crystal, space group, method, remark, net spin moment [Bohr magnetons per atom], expt.
CuCrHfS4, Imma, r2SCAN, -, 0.00, -
barium silver iron sulfide Ba3AgFeS5, "P-1, #2", r2SCAN+rVV10, -, 0.00, -
tantalum sulfide Ta2S, "P4/nmm, #129", r2SCAN+rVV10, -, 0.00, -
Tl2Ge2Se5, "C2/c, #15", HSEsol, -, 0.00, -
LaBiOS2, "P4/nmm, #129", PBE, -, 0.00, -
Ra2MgMoO6, R-3m, r2SCAN+rVV10, -, 0.00, -
lithium manganese oxide LiMnO2, "P2_1, #4", r2SCAN+U+rVV10, -, 0.00, -
barium iron oxide Ba2Fe2O5, "Pbam, #55", r2SCAN+U, -, 0.00, -
manganese germanide MnGe, "P6/mmm, #191", r2SCAN, -, 1.60, "MnGe (B20, P213): saturation moment per atom = 0.95 μB (in a saturating field, 5 K, approximate; field-induced technical saturation above about 13 T, helimagnet, magnetization curves)"
NaSnF3, R3c, rev-vdW-DF2, -, 0.00, -
LiSr2AlO4, Cmc21, PBE, -, 0.00, -
nickel palladium chloride Ni3Pd2Cl10, "C2/m, #12", r2SCAN+U, -, 0.00, -
titanium tin nitride Ti2SnN, "R-3m, #166", r2SCAN, -, 0.00, -
NaNiIO6, P312, r2SCAN+U, -, 0.00, -
intermetallic Li2ScTl, "P4/nmm, #129", r2SCAN, -, 0.00, -
K3NbSe4, I-43m, PBE, -, 0.00, -
intermetallic LaPtBe12, "Fm-3c, #226", r2SCAN+rVV10, -, 0.00, -
NbSe2Br2, "P-1, #2", r2SCAN+D4, -, 0.00, -
KMo3Te3, P63/m, r2SCAN+rVV10, -, 0.00, -
rubidium lithium molybdenum chloride Rb2LiMoCl6, "R-3m, #166", r2SCAN+U+rVV10, -, 0.00, -
sodium platinum aluminum oxide NaPt2AlO6, "Cmcm, #63", r2SCAN+rVV10, -, 0.00, -
glaserite-type K3ScV2O8, -, PBEsol, -, 0.00, -
lithium magnesium indium telluride LiMg2InTe4, "I-4, #82", r2SCAN+rVV10, -, 0.00, -
chromium sulfide CrS, "I4/m, #87", r2SCAN+rVV10, -, 0.00, -
lithium copper sulfide Li5Cu9S9, "R3m, #160", PBEsol, -, 0.00, -
intermetallic BaCd2, "Imma, #74", r2SCAN, -, 0.00, -
Cs3Ni2Cl7, Cmmm, r2SCAN+U, -, 0.00, -
La3Pd3Bi4, I-43d, r2SCAN+rVV10, -, 0.00, -
rubidium actinium tantalum oxide Rb3Ac2Ta3O12, "R3, #146", HSE06, -, 0.00, -
PbGaO(BO3), "P2_1/m, #11", r2SCAN, -, 0.00, -
intermetallic Mn2Au, "C2/c, #15", r2SCAN, -, 0.02, -
U5P2S3, "R-3m, #166", r2SCAN, the magnetic order is undecided, 1.31, -